Q: What does r2SCAN+rVV10 give for Tl₃ZnBr₅ (space group I4/mcm)?
A: The volume is 30.7 Å³ per atom.

Task: estimate the r²SCAN result for SrCu₂S₂ (space group Fmmm).
Answer: formation energy -1.01 eV per atom

Q: What does r²SCAN give for Sr2IrPtSn2 (space group Pmc21)?
A: The volume is 24.0 Å³ per atom.

Task: estimate the r2SCAN+U result for KNa₂Ni₃O₆ (space group C2/m).
Answer: formation energy -1.31 eV per atom

Task: estimate the r²SCAN result for YCoGeH2 (space group P63/mmc).
Answer: formation energy -0.56 eV per atom

Task: estimate the r²SCAN result for Sr₃N₂Te (space group P2₁/c).
Answer: volume 24.9 Å³ per atom

Task: estimate the r2SCAN+U result for FeZrI4Br2 (space group C2/m).
Answer: volume 44.1 Å³ per atom

Task: estimate the r²SCAN result for LuScCo₂Si₄ (space group Amm2).
Answer: density 6.56 g/cm³, cohesive energy 5.23 eV/atom and states at Fermi level 0.36 per eV per atom